Computed values

EAM (force field) predicts that hcp Al (space group P63/mmc) has a structural energy difference ΔE relative to the fcc phase of 27.79 meV per atom. PET-MAD-S 1.6 (machine-learned potential) predicts that 4H-gold (P63/mmc symmetry prior to optimization) has a structural energy difference ΔE relative to the fcc phase of 9.42 meV per atom. PET-OMat-S (machine-learned potential) gives nickel (Ni) (space group Im3̄m) a structural energy difference ΔE relative to the fcc phase of 90.22 meV per atom. MACE-MPA-0 (machine-learned potential) predicts that dhcp palladium (space group P6₃/mmc) has a structural energy difference ΔE relative to the fcc phase of 9.51 meV per atom. EAM (force field) predicts that metallic silver (Ag) (space group Im3̄m) has a structural energy difference ΔE relative to the fcc phase of 36.81 meV per atom. GFN1-xTB (tight binding) predicts that bcc copper has a structural energy difference ΔE relative to the fcc phase of 24.21 meV per atom. PET-OMat-S (machine-learned potential) predicts that iridium (Ir) (space group Im3̄m) has a structural energy difference ΔE relative to the fcc phase of 650.1 meV per atom. MEAM (force field) gives elemental manganese (Mn) (space group Im3̄m) a structural energy difference ΔE relative to the fcc phase of 10.16 meV per atom. GGA-PBEsol gives hcp Pt (space group P63/mmc) (remark: doubtful: it includes the strain energy of another functional's geometry) a structural energy difference ΔE relative to the fcc phase of 63.19 meV per atom.